{"compound": "PdAuAg6", "space_group": "P-6m2", "system": "neutral Ag vacancy (site 2 of 2), 24-atom cell", "method": "r2SCAN", "DOS within ~0.4 eV of E_F [states/eV per atom]": 0.278}